[r2SCAN] ScZr6In (P4/mmm): unscreened free-electron (Drude) plasma energy = 2.77 eV, lowest unscreened intraband plasma energy over electric-field directions = 2.35 eV, first (lowest) plasmon energy = 15.75 eV, plasmonic FOM (−Re ε/Im ε) at 633 nm = 0.32, opaque-surface solar absorptance α_sol = 38 %, luminous transmittance T_lum for a 10 nm thin film = 24 %